Computed values

[PBEsol (partly with r²SCAN force constants) + T-matrix and Boltzmann transport] 3C-silicon carbide [F-43m], Sb_Si, charge state +1, free-carrier scattering neglected, defect concentration 1 × 10²⁰ cm⁻³ (remark: the same calculation in r2SCAN missed its lab check on dopants that give free carriers; the defect's scattering is probably a little low; from a small supercell, whose images affect the defect strongly): average inverse relaxation time for phonon-defect scattering at 2 THz = 1.3 ns⁻¹, average inverse relaxation time for phonon-defect scattering at 3 THz = 13 ns⁻¹, average inverse relaxation time for phonon-defect scattering at 4 THz = 160 ns⁻¹, average inverse relaxation time for phonon-defect scattering at 6 THz = 150 ns⁻¹, average inverse relaxation time for phonon-defect scattering at 8 THz = 75 ns⁻¹, average inverse relaxation time for phonon-defect scattering at 12 THz = 60 ns⁻¹